First-principles data

orthorhombic NbPd2 (space group Immm)
functional: r2SCAN
density ρ: 10.87 g cm⁻³
energy above the convex hull of competing phases: -34 meV/atom
cohesion energy: 5.31 eV atom⁻¹
N(EF): 0.58 per eV per atom